Task: estimate the ωB97M-V//r2SCAN+rVV10 with a CCSD(T) cluster correction result for the etch step (*O)2Si(OH)2 + HF(g) + NH3(g) → (*O)SiF(OH)2 + *OH + NH3(g) (HF breaking the Si-O back bond, with NH3 as the proton's relay) on amorphous SiO₂ surface bearing 4.1 OH per square nanometre (Si site, starting Si-O bonds (Å): 1.60, 1.63, 1.64, 1.64, cell 1.45 nm²) (remark: r2SCAN+rVV10 missed its lab check on barriers; a higher saddle may lie on the way; one patch of a glass that a learned potential made; one site of one small amorphous model; the saddle covers only a later part of the step; the surface is metastable, as it has a lower form).
Answer: activation energy from the adsorbed state 0.58 eV and energy of the TS referenced to the separated reactants -0.96 eV